Computed values

six-coordinate site of α-AlF3(01-12), top Al atom (originally bonded to 6 F) carrying 1 tfac (the surface has 1 F fewer; tfac = trifluoroacetylacetonate), 1.92 nm^2 surface supercell by r²SCAN+rVV10 → Bader atomic charge of Al 2.66 e, total Bader charge of the ligands -0.83 e, displacement of the Al atom toward the vacuum -0.14 Å, shortest Al–surface bond length 1.79 Å, number of bonds anchoring the aluminum atom to the surface that remain 5